[HSE06 on r2SCAN geometries] amorphous InGaZnO4, O atom (bonded to 1 In, 1 Ga and 2 Zn; 2.85 Å from the defect) at interstitial H (charge -1; as H on metal; nearest metals Ga at 1.6 Å, Zn at 1.8 Å, Zn at 2.9 Å, Zn at 3.2 Å and Zn at 3.3 Å) (remark: such values missed their lab check; a learned potential made the glass; the structure isn't a minimum in HSE06; usually not the lowest form at this charge): nuclear quadrupole coupling constant C_Q of ¹⁷O = -2.38 MHz